[BEEF-vdW on rev-vdW-DF2 geometries] pristine (100) facet of Cu, ordered monolayer of the thiol C6H6S (R-SH → RS* + ½ H2, R = phenyl), 4.51 molecules per nm², 2 per cell (remark: not checked against measurements): Φ_bare = 4.73 eV
[r2SCAN+rVV10 on rev-vdW-DF2 geometries] pristine (110) facet of Mo, ordered monolayer of the carboxylic acid C3H6O2 (R-COOH → RCOO* + ½ H2, R = ethyl), 4.77 molecules per nm², 1 per cell (remark: not checked against measurements): Φ_bare = 4.76 eV
[optB88-vdW on rev-vdW-DF2 geometries] pristine (110) facet of W, ordered monolayer of the alcohol C4H10O (R-OH → RO* + ½ H2, R = butyl), 4.04 molecules per nm², 2 per cell (remark: not checked against measurements; noisy by about 0.05 eV): Φ_bare = 5.07 eV